DFT results

1. Sc3IrO (#63), substitutional sulfur impurity at the oxygen site, 1 in 6: TM density of states within about 0.4 eV of the Fermi level 0.737 states/eV per atom
2. ordered Ge1.75Si0.25C (#156), neutral silicon on the germanium site (site 3 of 7), 36-atom cell, from the pure elements: DFT (LDA) (remark: doubtful: it includes the strain energy of another functional's geometry) formation energy -0.56 eV
3. Fe5Co2 (R-3m), (0001) surface, 11.3 Å film: DFT (PBEsol) work function 4.01 eV
4. Ga2AlP2As (#156), neutral phosphorus on the arsenic site (next to 1 Al and 3 Ga), 36-atom cell, from the pure elements: rSCAN (remark: doubtful: it includes the strain energy of another functional's geometry) formation energy -0.21 eV
5. Cs2CrF6 (#225): BLYP largest spin moment on one atom 1.881 μB
6. IrNi3Ge2 (Pmc21), Ga substituting for Ge (next to 4 Ir and 5 Ni), 1 in 8: DFT (r2SCAN) lattice constant a 3.791 Å, lattice constant b 7.232 Å, lattice constant c 5.409 Å, mean distance from the doped site to its 9 nearest neighbours 2.494 Å, change in volume per atom -0.226 %
7. Sb4Te3 (11-20) surface (#166), 10.8 Å film: BEEF-vdW work function 4.77 eV
8. InGaAl4SbAs5 (#8): DFT (r2SCAN) formation energy -0.47 eV/atom
9. ScPo (11-20) surface (#194), 8.0 Å film: r2SCAN+D3(BJ) ionization potential 3.52 eV
10. CrPd4 (110) surface (#87), 4.3 Å film: HISS (remark: not the ground state) magnetic moment 0.83 μB/atom
11. CoAg2Al2 (R3m), Ni substituting for Co, 1 in 7: DFT (r2SCAN) substitution energy -0.32 eV
12. MgOsO4, (010) film, about 13 Å thick ({110} on the underlying tetragonal axes), with S for the outermost O: DFT (PBEsol) mean distance to the nearest neighbour 1.939 Å, height between the outermost atoms 13.61 Å, distance from a replaced site to the nearest atom of the rest of the film 2.277 Å
13. PdAuO2 (#194), neutral palladium on the gold site, 32-atom cell, from the pure elements: hybrid DFT (HSE06) (remark: doubtful: it includes the strain energy of another functional's geometry) formation energy -0.47 eV
14. LaYNi4Sn2 (11-20) surface (#187), 8.7 Å film: hybrid DFT (HSE06) calculated band gap 0.00 eV
15. Zr4RhCu3 (#166): DFT (PBEsol) density of states within about 0.4 eV of the Fermi level 0.867 states/eV per atom
16. Hf2ZrC2N (11-20) surface (#156), 4.9 Å film: DFT (r2SCAN) mean distance to the nearest neighbour 2.220 Å, distance between the film's outermost nuclei 3.229 Å, shortest distance between two atoms 2.149 Å
17. Mg5Ta3N8 (R-3m), neutral N vacancy (next to 3 Mg and 3 Ta), 32-atom cell, from the pure elements: DFT (PBEsol) formation energy 3.55 eV
18. Pd6ZnSi (#139): PET-OMat-S (machine-learned potential) (remark: without LO-TO splitting) highest zone-center phonon 267 cm-1
19. PtNi3 (10-10) surface (#166), 6.8 Å film: hybrid DFT (HSE06) work function 4.60 eV
20. PtV2Te6 (#12): r2SCAN+D3(BJ)-ATM magnetic moment 0.36 μB/atom
21. Rb2AgCoCl6 (10-10) surface (#164), 5.9 Å film: TM (remark: doubtful: it includes the strain energy of another functional's geometry) surface energy 0.15 J/m2
22. Ga4NPAs2 (I-42m), (100) surface, 13.3 Å film: HISS electron affinity 4.31 eV
23. SnGe4SiN8 (#82), neutral nitrogen vacancy (next to 2 Ge and 1 Si), 28-atom cell: hybrid DFT (HSE06) calculated widest gap near the Fermi level 1.188 eV, calculated gap between filled and empty levels 0.716 eV, net spin moment of the cell 1 μB, largest spin moment on one atom 0.115 μB
24. AlSCl (#11): RS-DDH calculated widest gap near the Fermi level 6.070 eV, calculated gap between filled and empty levels 6.070 eV
25. La2AlSi (010) surface (#26), 12.1 Å film: DFT (PBEsol) density of states within about 0.2 eV of the Fermi level 1.167 states/eV per atom
26. SrPd2Al (Pmmn): DFT (LDA) (remark: doubtful: it includes the strain energy of another functional's geometry) formation energy -0.74 eV/atom
27. Ga2SiGeO6 (#157): hybrid DFT (HSE06) (remark: doubtful) hole mass (harmonic mean over directions) 0.945 m_e
28. MgLa3Pt2AuIn2 (#38): PET-OMAD-S (machine-learned potential) lowest optical phonon at the zone centre (negative if imaginary) 52.59 cm⁻¹
29. SnGeSSe3 (P21/m): HSE06+D3 lattice constant a 6.300 Å, lattice constant b 3.658 Å, lattice constant c 12.63 Å, density 5.250 g/cm³, mean distance to the nearest neighbour 2.528 Å, β of the conventional cell 90.15 °
30. Cd4ZnSTe4 (#8): hybrid DFT (HSE06) calculated widest gap near the Fermi level 1.173 eV, calculated gap between filled and empty levels 1.173 eV
31. YCoSb2 (100) surface (#129), 8.5 Å film: v2-sregTM work function 3.99 eV
32. Rb2AgAsS4 (#2), substitutional phosphorus impurity at the sulfur site (site 3 of 4), 1 in 16: r2SCAN+D3(BJ)-ATM net spin moment of the cell 1 μB, largest spin moment on one atom 0.329 μB